Calculated properties

When the Ca_{Y}–Hf_{Y} pair in cubic Y2O3 in Ia-3 (charge +1, spin 1/2, on the Y site with 6 O at a mean 2.28 Å and the Y site with 6 O at a mean 2.28 Å, about C1 symmetry, nucleus: Y with 6 O at 2.17 to 2.53 Å, 2.53 Å from the atom with the most spin) is calculated with PBEsol on HSE06 geometries, the Voronoi spin population of the atom is -0.002 electrons.

When Hg_{Si} in quartz (SiO2) in P3221 (charge -1, spin 1/2, about C2 symmetry, nucleus: Si with 4 O at 1.60 to 1.62 Å, 6.23 Å from the atom with the most spin, mean of 2 alike) is calculated with r2SCAN on HSE06 geometries, the Voronoi spin population of the atom is 0.001 electrons.

We ran r2SCAN on HSE06 geometries on the F_{O}–Nb_{Zr} pair in m-ZrO2 (charge +1, spin 1/2, on the O site with 3 Zr at a mean 2.09 Å, about C1 symmetry, nucleus: Nb with 6 O at 1.99 to 2.22 Å and 1 F at 2.23 Å, part of the defect and with the most spin) and found that its Voronoi spin population of the atom is 0.763 electrons.

We ran PBEsol on HSE06 geometries on In_{Sn} in rutile SnO2 in P42/mnm (charge 0, spin 1/2, about Cs symmetry, nucleus: Sn with 6 O at 1.99 to 2.15 Å, 2.15 Å from the atom with the most spin) and found that its Voronoi spin population of the atom is -0.005 electrons.

We ran r2SCAN on HSE06 geometries on Be on C's site next to interstitial C in C in Fd-3m (charge -1, spin 1/2, about C1 symmetry, nucleus: C with 4 C at 1.45 to 1.58 Å, 2.15 Å from the atom with the most spin) (remark: this charge is never the stable one) and found that its Voronoi spin population of the atom is 0.045 electrons.

We ran hybrid DFT (HSE06) on the C_{P}–Va_{P} pair in cubic InP in F-43m (charge +1, spin 1/2, about Cs symmetry, nucleus: P with 4 In at 2.53 to 2.58 Å, 2.53 Å from the atom with the most spin) (remark: this charge is never the stable one) and found that its Voronoi spin population of the atom is 0.041 electrons, its site-projected net spin of s character (PAW sphere) is 0.002 electrons, its p-projected spin magnetization within the atom's PAW sphere is 0.019 electrons and its atomic d spin population ρd (PAW sphere) is 0.001 electrons.

We ran PBEsol on HSE06 geometries on the complex formed by Si-site Be and Si-site vanadium in 4H-SiC (4H polytype, charge 0, spin 1/2, on the hexagonal site of Si and the quasi-cubic site of Si, about C1 symmetry, nucleus: Si with 4 C at 1.86 to 1.90 Å, 1.86 Å from the atom with the most spin, the 3rd highest in isotropic coupling's size of 3 such) and found that its Voronoi spin population of the atom is 0.006 electrons.

We ran DD-PBE0 on HSE06 geometries on Mn_{Ti} in rutile (TiO2) (charge +1, spin 2, about C1 symmetry, nucleus: Ti with 6 O at 1.91 to 2.07 Å, 2.92 Å from the atom with the most spin, mean of 2 alike) (remark: a lower, rearranged state exists) and found that its Voronoi spin population of the atom is 0.001 electrons.

When the Ga_{Si}–H_{i} pair in zincblende Si0.5Ge0.5 (an ordered alloy, charge -1, spin 1/2, about Cs symmetry, nucleus: Si with 4 Ge at 2.39 to 2.40 Å, 8.23 Å from the atom with the most spin, mean of 2 alike) is calculated with hybrid DFT (HSE06) (remark: this charge is never the stable one; probably depends on the cell's size), the Voronoi spin population of the atom is 0.016 electrons, the site-projected net spin of s character (PAW sphere) is 0.003 electrons and the p-projected spin magnetization within the atom's PAW sphere is 0.004 electrons.

When Co_{Hf} in HfSiO4 in I41/amd (charge -2, spin 3/2, about Cs symmetry, nucleus: O with 1 Si at 1.61 Å, 1 Hf at 2.16 Å and 1 Co at 2.19 Å, 2.19 Å from the atom with the most spin) is calculated with r2SCAN on HSE06 geometries, the Voronoi spin population of the atom is 0.024 electrons.

We ran hybrid DFT (HSE06) on the Si_{Ga}–Va_{Ga} pair in 3C-GaP (charge +1, spin 3/2, about Cs symmetry, nucleus: P with 3 Ga at 2.35 to 2.36 Å, with the most spin) (remark: the ground state is unsure) and found that its Voronoi spin population of the atom is 0.678 electrons, its site-projected net spin of s character (PAW sphere) is 0.022 electrons, its p-projected spin magnetization within the atom's PAW sphere is 0.351 electrons and its atomic d spin population ρd (PAW sphere) is -0.001 electrons.

We ran hybrid DFT (HSE06) on Hg_{Si} in β-Si3N4 in P63/m (charge 0, spin 1, about Cs symmetry, nucleus: Si with 4 N at 1.72 to 1.73 Å, 1.73 Å from the atom with the most spin) and found that its Voronoi spin population of the atom is 0.000 electrons, its site-projected net spin of s character (PAW sphere) is -0.003 electrons, its p-projected spin magnetization within the atom's PAW sphere is -0.008 electrons and its atomic d spin population ρd (PAW sphere) is 0.006 electrons.